Calculated properties

1. reaction Si3H8* → SiH3SiH2* + SiH3* on Si-terminated PtSi(011) (axes b < a < c): RPBE//rev-vdW-DF2 (remark: not checked against measurements) reaction energy at infinite separation of the adsorbed species -1.52 eV
2. the reaction SiN* → N* + Si* on Mo(110): r²SCAN+rVV10//rev-vdW-DF2 (remark: not checked against measurements) reaction energy at infinite separation of the adsorbed species -0.53 eV
3. the reaction MoOCl4* → MoCl4* + O* on Si-terminated Mo5Si3(110): r²SCAN+rVV10//rev-vdW-DF2 (remark: this method puts whole depositions too far uphill; a bond is so stretched that an adsorbate may be little more than its pieces) reaction energy at infinite separation of the adsorbed species -1.07 eV
4. the reaction CH3C(CH)O* → CH3CO* + CH* on Ir(111): RPBE//rev-vdW-DF2 (remark: not checked against measurements) reaction energy at infinite separation of the adsorbed species -0.42 eV
5. loss of one O atom from adsorbed OOH to the Ru(0001) surface, leaving OH* and O*: r²SCAN+rVV10//rev-vdW-DF2 (remark: not checked against measurements; a bond is so stretched that an adsorbate may be little more than its pieces) reaction energy at infinite separation of the adsorbed species -4.20 eV
6. Si(100)-(2×1)-H with singly H-terminated dimer atoms, reaction Si-H* + B2H6 → Si-B2H5* + H2 (ligand exchange on a hydrogen-ended surface), 1.18 nm² cell: r²SCAN+rVV10 (remark: not checked against measurements; other bonds change too) reaction energy after desorption of the gaseous product, relative to the separated reactants 0.01 eV, ΔE_rxn from the separated reactants to the adsorbed products, prior to desorption -0.02 eV, energy needed to release the adsorbed product into the gas phase 0.03 eV
7. bare TiN(100) slab, reaction BuSH → SH* + C4H9* (BuSH = butanethiol), 1.16 nm² cell: rev-vdW-DF2//r²SCAN+rVV10 (remark: not checked against measurements) reaction energy to the adsorbed products, relative to the separated reactants -1.20 eV
8. the reaction BH3* + Cl* → BH2* + HCl* on Rh(111) precovered with 4.0 Cl per nm², 1.01 nm² cell: RPBE//rev-vdW-DF2 (remark: not checked against measurements; an adsorbed state may be short-lived) reaction energy at infinite separation of the adsorbed species 0.81 eV